Computed values

Within GGA-PBEsol, Bi3Li12Sb (Pm-3m) is found to have a harmonic average of the effective mass of holes over crystal directions of 0.229 mₑ, a G_VRH of 24.50 GPa, an isotropic Young's modulus in the Voigt–Reuss–Hill (VRH) scheme of 58.20 GPa, an ω_max(Γ) of the simulation cell of 379.1 1/cm, a ΔH_mix relative to Li3Sb (Fm-3m) and Li3Bi (Fm-3m) of 1.081 meV/atom and a VRH Poisson's ratio of 0.188.

Within HSE, K2GeSeTe (P21/m) is found to have a mean atomic volume of 36.8 A^3/atom.

ZrYB4 (P6/mmm) was studied in r²SCAN, where its B0 equals 202 GPa.

V2Ca2O7 (C2/m) was studied in GGA-PBEsol, where its static dielectric constant equals 9.5.

Within TM, HgYCsF6 (P312) (+2% axial strain in the [0001] direction) is found to have a mean atomic volume of 22.1 A^3/atom.

Within GGA-PBEsol, BiYO4 (C2/c) is found to have an enthalpy of formation of -2.09 eV per atom.

Within DD-PBE0, Zn3MgCd2Te6 (P1) is found to have a calculated energy band gap of 1.97 eV.

AlGa2InSb4 (P-42m) (under biaxial strain of +2% in the (001) plane) was studied in HSE, where its calculated energy band gap equals 0.47 eV.

Within HSE, Mg2Bi3As (C2) is found to have a mean atomic volume of 30.7 A^3/atom.

Within r²SCAN, Ge4S2SeTe (Cm) (at p = 1 GPa) (remark: without LO-TO splitting) is found to have a highest Γ-point phonon frequency of 274 1/cm.

Within DFT-LDA, Au4Rb4Se2TeS (Imm2) is found to have an enthalpy of formation of -0.68 eV per atom.

Nb2SrBaO6 (Fm-3m) was studied in rSCAN, where its near-Fermi-level density of states (DOS, window half-width ≈ 0.4 eV) equals 0.256 states/eV per atom.

Within HSE, Zn8Mg (I4/mmm) (remark: without LO-TO splitting) is found to have a highest Γ-point phonon frequency of 237 1/cm.

Within DFT-LDA, In2NAs (P3m1) is found to have a near-Fermi-level density of states (DOS, window half-width ≈ 0.4 eV) of 0.148 states/eV per atom.

Within r²SCAN+D4, Al2Ga2PAs3 (Fmm2) (under biaxial strain of +1.5% in the (001) plane) is found to have an E(ε) − E(0) of 3.844 meV/atom and a direction-averaged in-plane stress σip (positive for tension) of 1.837 GPa.

Within r²SCAN, LuLaMgSiO6 (R3) is found to have an a of 5.359 Å, a lattice parameter c of 12.89 Å, a density of 7.184 g/cm³ and a mean nearest-neighbor separation of 1.924 Å.

CaAuMgSi2 (I-4m2) was studied in PET-MAD-S 1.6 (machine-learned potential), where its mean atomic volume equals 19.4 A^3/atom.

Within HSE06+D3(BJ), Sb3InSe2S2Te2 (Cm) is found to have a calculated energy band gap of 0.79 eV.

CdInGaSiO6 (R3) was studied in GGA-PBEsol, where its C44 equals 54.28 GPa, its ω_max(Γ) of the simulation cell equals 698.1 1/cm, its ΔH_mix relative to CdIn2SiO6 (R3) and CdGa2SiO6 (R3) equals -21.04 meV/atom, its VRH Poisson's ratio equals 0.335, its vL (polycrystal) equals 6.558 km/s and its speed of sound (shear waves, polycrystal) equals 3.267 km/s.

Y2O2Se (P-3m1) (-3% axial strain in the [11-20] direction) was studied in TASK, where its calculated energy band gap equals 3.28 eV.

Within r²SCAN, ScIrGa2 (Cmcm) (at 4.5 GPa) is found to have a lowest Γ-point phonon frequency excluding acoustic modes (imaginary reported as negative) of 64.35 1/cm.

Within r²SCAN, AgBC4P3N (R3m) is found to have a mean atomic volume of 24.8 A^3/atom.

SnMo3S2Se6 (P3m1) was studied in rVV10, where its enthalpy of formation equals -0.47 eV per atom.

Within HSE, full-Heusler MnRh2Sb (Fm-3m) is found to have a near-Fermi-level density of states (DOS, window half-width ≈ 0.2 eV) of 0.194 states/eV per atom, a spin polarization near the Fermi level of 79.23 % and a largest on-site spin moment of 4.339 μ_B.

Within HSE, tetragonal TiPbO3 (P4mm) (+0.75% shear deformation between [001] and [100]) is found to have a calculated energy band gap of 3.06 eV.

Within SevenNet-l3i5 (machine-learned potential), Nb2BaO6 (C2/m) (-2.4% axial strain along [001] at fixed cross-section) (remark: without LO-TO splitting) is found to have a highest Γ-point phonon frequency of 828 1/cm.

BiMgCa2As (Cmc21) was studied in r²SCAN, where its density equals 4.624 g/cm³, its mean nearest-neighbor separation equals 2.898 Å, its a equals 4.523 Å, its b equals 17.41 Å, its lattice parameter c equals 7.085 Å and its mean Bi-site bond distance (CN = 6) equals 3.121 Å.

Within GGA-PBEsol, K2LiSb (R3m) (remark: doubtful) is found to have a static dielectric constant of 11.9.

Within GGA-PBEsol, CuAg2C3N3Se2S (Cm) is found to have a B0 of 36 GPa.

Within DD-RSH-CAM, RbHS (P21/m) is found to have a calculated energy band gap of 5.92 eV.

AlInNi2Pt2Ti2 (P-4m2) (+1% axial strain in the [001] direction) was studied in rev-vdW-DF2, where its near-Fermi-level density of states (DOS, window half-width ≈ 0.2 eV) equals 0.825 states/eV per atom.

Mg2Rh4ZnSi (P4/mmm) was studied in r²SCAN, where its enthalpy of formation equals -0.69 eV per atom.